{"compound": "gaseous B(OEt)", "system": "name: ethoxoboron", "method": "binary-encounter-Bethe (BEB) theory on G0W0 levels//ωB97X-D3(BJ)", "remark": "not checked against measurements", "⟨σ_ion v⟩ for Maxwellian electrons at kT_e = 2 eV [m³/s]": 2.5e-16, "⟨σ_ion v⟩ for Maxwellian electrons at kT_e = 3 eV [m³/s]": 1.8e-15, "⟨σ_ion v⟩ for Maxwellian electrons at kT_e = 5 eV [m³/s]": 1.1e-14, "⟨σ_ion v⟩ for Maxwellian electrons at kT_e = 10 eV [m³/s]": 6e-14}